1. BeZnSi2P4 in I-4: hybrid DFT (HSE06) computed band gap 1.97 eV
2. ZnNi4 in I4/m, #87: DFT (r2SCAN) computed band gap 0.00 eV